DFT results

We ran RPBE on Σ3 (111)[11̄0] symmetric tilt grain-boundary diffusion of the substitutional Cr–vacancy pair, vacancy on Al sites, in CsCl-type IrAl (remark: not checked against measurements) and found that its segregation energy relative to the same defect in bulk IrAl (negative = favourable) is 1.36 eV.